crystal & symmetry & case & method & remark & Cu defect formation energy (reference: elemental bulk Cu) [eV] \\
\hline
TaN & P-6m2 & interstitial Cu & PBEsol on r2SCAN geometries & not checked against measurements & 7.64 \\